{"formula": "AlEt3 adsorbed on 4H-SiC(0001), with one H on each top Si atom", "case": "coverage 1.02 per nm², intact", "xc": "r2SCAN+rVV10", "surface deformation energy [eV]": 0.00, "adsorbate distortion energy [eV]": 0.02, "interaction energy of the strained adsorbate and surface in the distortion/interaction analysis [eV]": -0.56, "E_c^nl contribution to E_ads [eV]": -0.43}